First-principles data

HSE06 predicts that near-interfacial F_i defect in an a-Al₂O₃/a-InGaZn₄O₇ stack (0.1 Å into the amorphous Al2O3 from interface 1, bonded to 1 Al + 1 Zn at charge +1, bonded to 2 Al at charge -1) (remark: one site in one model; the defect moves or rebonds away from this site) has a total spin magnetization in charge state +1 of 0.00 Bohr magnetons, a shortest bond distance from the F atom, to a neighbouring Al, charge state +1 of 1.892 Å and an IAO-based partial atomic charge on F at total charge +1 of -0.62 e.
HSE06 predicts that interstitial H near the interface of SiO₂ on Si₀.₇₅Ge₀.₂₅(110) strained to Si (9.4 Å into the Si0.75Ge0.25 from interface 2, bonded to 1 Ge + 1 Si at charge +1, bonded to 1 Si at charge -1) (remark: one site in one model) has a total spin magnetization in charge state +1 of 0.00 Bohr magnetons, a shortest bond distance from the H atom, to a neighbouring Si, charge state +1 of 1.574 Å and an IAO-based partial atomic charge on H at total charge +1 of -0.11 e.
HSE06 predicts that a Si vacancy near the interface of Al2O3 on Si(001) (1.8 Å into the Si from interface 2, the lower (001) face of Si against Al2O3, at a site bonded to 4 Si) (remark: one site in one model; the defect moves or rebonds away from this site) has a total spin magnetization in charge state 0 of 0.00 Bohr magnetons and a shortest distance between Si atoms on opposite sides of the vacancy, charge state 0 of 2.36 Å.
HSE06 predicts that a Si vacancy with 2 N in place of 2 C beside it near the interface of SiO2 on the polar faces of 4H-SiC (3.2 Å into the 4H-SiC from interface 1, the Si face, (0001), of 4H-SiC against SiO2) (remark: one site in one model) has a total spin magnetization in charge state -2 of 0.00 Bohr magnetons.